First-principles data

Calculations on a substitutional gold impurity at the zirconium site (Au_Zr) in monoclinic zirconia (net spin moment: 1 μB for charge 0, 0 μB for charge -1) with DFT-r2SCAN (remark: one charge is never the lowest (negative U); from an extrapolated curve; such values missed their lab check) yield a relaxation energy (charge 0, from the geometry of charge -1) of 0.96 eV and a Huang Rhys factor (charge 0, from the geometry of charge -1) of 25.
With HISS, we obtain for a substitutional mercury impurity at the magnesium site (Hg_Mg) in B1 magnesium oxide (net spin moment: 1 μB for charge -1, 0 μB for charge -2) (remark: such values missed their lab check) a relaxation energy (charge -1, from the geometry of charge -2) of 1.26 eV, a Huang Rhys factor (charge -1, from the geometry of charge -2) of 17, an effective phonon energy (charge -1, along the -1/-2 configuration coordinate) of 66 meV, a relaxation energy (charge -2, from the geometry of charge -1) of 1.21 eV, a Huang Rhys factor (charge -2, from the geometry of charge -1) of 17 and an effective phonon energy (charge -2, along the -1/-2 configuration coordinate) of 66 meV.
With DFT-HSE06, we obtain for Pd on Sn's site in rutile SnO2 in P42/mnm (net spin 0 μB at charge 0 and 1 μB at charge -1) (remark: from an extrapolated curve; such values missed their lab check) a relaxation energy (charge -1, from the geometry of charge 0) of 1.08 eV and a Huang Rhys factor (charge -1, from the geometry of charge 0) of 20.
With DFT-HSE06, we obtain for a substitutional arsenic impurity at the aluminum site (As_Al) in α-alumina (total magnetic moment 1 μB for q = -3 and 0 μB for q = -4, metastable configuration at q = -3) (remark: one charge is never the lowest (negative U); an unsure charge correction; such values missed their lab check) a relaxation energy (charge -3, from the geometry of charge -4) of 1.61 eV, a Huang Rhys factor (charge -3, from the geometry of charge -4) of 53, an effective phonon energy (charge -3, along the -3/-4 configuration coordinate) of 25 meV, a relaxation energy (charge -4, from the geometry of charge -3) of 1.87 eV, a Huang Rhys factor (charge -4, from the geometry of charge -3) of 46 and an effective phonon energy (charge -4, along the -3/-4 configuration coordinate) of 35 meV.
Calculations on a substitutional magnesium impurity at the gallium site adjacent to a gallium vacancy (Mg_Ga–V_Ga) in wurtzite gallium nitride (net spin moment: 1 μB for charge +1, 0 μB for charge 0) with DFT-r2SCAN (remark: the spin is unsure; such values missed their lab check) yield a relaxation energy (charge +1, from the geometry of charge 0) of 0.38 eV, a Huang Rhys factor (charge +1, from the geometry of charge 0) of 9.3, an effective phonon energy (charge +1, along the +1/0 configuration coordinate) of 30 meV, a relaxation energy (charge 0, from the geometry of charge +1) of 0.50 eV, a Huang Rhys factor (charge 0, from the geometry of charge +1) of 12 and an effective phonon energy (charge 0, along the +1/0 configuration coordinate) of 36 meV.
With DFT-HSE06, we obtain for a substitutional tin impurity at the silicon site adjacent to a silicon vacancy (Sn_Si–V_Si) in low quartz (silica) (total magnetic moment 1 μB for q = -1 and 0 μB for q = -2, metastable configuration at q = -2) (remark: the same atoms are lower as another defect; it has rearranged away from the named sites; such values missed their lab check) a relaxation energy (charge -1, from the geometry of charge -2) of 1.57 eV and a relaxation energy (charge -2, from the geometry of charge -1) of 1.94 eV.
With DFT-HSE06, we obtain for a substitutional yttrium impurity at the calcium site (Y_Ca) in fluorite calcium fluoride (total magnetic moment 1 μB for q = 0 and 0 μB for q = -1, metastable configuration at q = 0) (remark: one charge is never the lowest (negative U); such values missed their lab check) a relaxation energy (charge 0, from the geometry of charge -1) of 1.42 eV, a Huang Rhys factor (charge 0, from the geometry of charge -1) of 38, an effective phonon energy (charge 0, along the 0/-1 configuration coordinate) of 30 meV, a relaxation energy (charge -1, from the geometry of charge 0) of 1.34 eV, a Huang Rhys factor (charge -1, from the geometry of charge 0) of 34 and an effective phonon energy (charge -1, along the 0/-1 configuration coordinate) of 32 meV.
With HISS, we obtain for Co on Ti's site in anatase TiO2 in I41/amd (net spin 3 μB at charge +2 and 2 μB at charge +1, in a metastable form at charge +2) (remark: the same atoms are lower as another defect; such values missed their lab check) a relaxation energy (charge +2, from the geometry of charge +1) of 1.25 eV, a Huang Rhys factor (charge +2, from the geometry of charge +1) of 29, an effective phonon energy (charge +2, along the +2/+1 configuration coordinate) of 38 meV, a relaxation energy (charge +1, from the geometry of charge +2) of 1.25 eV, a Huang Rhys factor (charge +1, from the geometry of charge +2) of 27 and an effective phonon energy (charge +1, along the +2/+1 configuration coordinate) of 41 meV.
Calculations on substitutional phosphorus adjacent to substitutional antimony (P_Ge–Sb_Ge) in diamond-cubic germanium in Fd-3m, No. 227 (net spin moment: 0 μB for charge +2, 1 μB for charge +1) with DFT-HSE06 (remark: one charge is never the lowest (negative U); the pair isn't bound at some charges; from an extrapolated curve; such values missed their lab check) yield a relaxation energy (charge +1, from the geometry of charge +2) of 0.16 eV and a Huang Rhys factor (charge +1, from the geometry of charge +2) of 11.
Calculations on a substitutional carbon impurity at the lanthanum site (C_La) in hexagonal lanthanum oxide (total magnetic moment 1 μB for q = -2 and 2 μB for q = -3, metastable configuration at q = -3) with DD-r2SCAN (remark: it has rearranged away from the named sites; one charge is never the lowest (negative U); the same atoms are lower as another defect; from an extrapolated curve; such values missed their lab check) yield a relaxation energy (charge -3, from the geometry of charge -2) of 1.00 eV.
Calculations on a substitutional tantalum impurity at the gallium site (Ta_Ga) in CuAu-type In₀.₅Ga₀.₅As (net spin moment: 0 μB for charge +2, 1 μB for charge +1) with DD-r2SCAN (remark: such values missed their lab check) yield a relaxation energy (charge +2, from the geometry of charge +1) of 0.12 eV, a Huang Rhys factor (charge +2, from the geometry of charge +1) of 5.9, an effective phonon energy (charge +2, along the +2/+1 configuration coordinate) of 20 meV, a relaxation energy (charge +1, from the geometry of charge +2) of 0.12 eV, a Huang Rhys factor (charge +1, from the geometry of charge +2) of 5.8 and an effective phonon energy (charge +1, along the +2/+1 configuration coordinate) of 20 meV.
With DFT-r2SCAN, we obtain for In on Hf's site next to Nb on Hf's site in monoclinic HfO2 in P21/c (net spin 0 μB at charge 0 and 1 μB at charge -1) (remark: such values missed their lab check) a relaxation energy (charge 0, from the geometry of charge -1) of 0.84 eV, a Huang Rhys factor (charge 0, from the geometry of charge -1) of 14, an effective phonon energy (charge 0, along the 0/-1 configuration coordinate) of 53 meV, a relaxation energy (charge -1, from the geometry of charge 0) of 0.83 eV, a Huang Rhys factor (charge -1, from the geometry of charge 0) of 14 and an effective phonon energy (charge -1, along the 0/-1 configuration coordinate) of 52 meV.
Calculations on a substitutional boron impurity at the silicon site adjacent to a silicon vacancy (B_Si–V_Si) in zinc-blende Si₀.₅Ge₀.₅ in F-43m, No. 216 (chemically ordered alloy, total spin moment of 1 μ_B in the -2 charge state and 0 μ_B in the -3 charge state) with DD-r2SCAN (remark: the spin is unsure; the same atoms are lower as another defect; a lower electronic state was found; the pair isn't bound at some charges; such values missed their lab check) yield a relaxation energy (charge -2, from the geometry of charge -3) of 0.21 eV, a Huang Rhys factor (charge -2, from the geometry of charge -3) of 18, an effective phonon energy (charge -2, along the -2/-3 configuration coordinate) of 12 meV, a relaxation energy (charge -3, from the geometry of charge -2) of 0.23 eV, a Huang Rhys factor (charge -3, from the geometry of charge -2) of 19 and an effective phonon energy (charge -3, along the -2/-3 configuration coordinate) of 12 meV.
Calculations on a substitutional gold impurity at the gallium site (Au_Ga) in monoclinic gallium oxide (Ga site with 6 O ligands, mean bond length 2.00 Å, net spin moment 1 μB when the charge is +1 and 0 μB when it is 0) with DFT-r2SCAN (remark: such values missed their lab check) yield a relaxation energy (charge +1, from the geometry of charge 0) of 0.98 eV, a Huang Rhys factor (charge +1, from the geometry of charge 0) of 23, an effective phonon energy (charge +1, along the +1/0 configuration coordinate) of 36 meV, a relaxation energy (charge 0, from the geometry of charge +1) of 1.10 eV, a Huang Rhys factor (charge 0, from the geometry of charge +1) of 28 and an effective phonon energy (charge 0, along the +1/0 configuration coordinate) of 33 meV.
With HISS, we obtain for a substitutional silicon impurity at the boron site (Si_B) in h-boron nitride (net spin moment: 0 μB for charge +1, 1 μB for charge 0) (remark: from an extrapolated curve; such values missed their lab check) a relaxation energy (charge 0, from the geometry of charge +1) of 2.63 eV.
With DFT-HSE06, we obtain for substitutional aluminum adjacent to interstitial carbon (Al_Si–Cᵢ) in diamond cubic silicon (total magnetic moment 0 μB for q = +1 and 1 μB for q = 0, metastable configuration at q = +1) (remark: the same atoms are lower as another defect; one charge would lose its carrier to a band; such values missed their lab check) a relaxation energy (charge +1, from the geometry of charge 0) of 0.07 eV, a Huang Rhys factor (charge +1, from the geometry of charge 0) of 3.9, an effective phonon energy (charge +1, along the +1/0 configuration coordinate) of 18 meV, a relaxation energy (charge 0, from the geometry of charge +1) of 0.09 eV, a Huang Rhys factor (charge 0, from the geometry of charge +1) of 4.5 and an effective phonon energy (charge 0, along the +1/0 configuration coordinate) of 20 meV.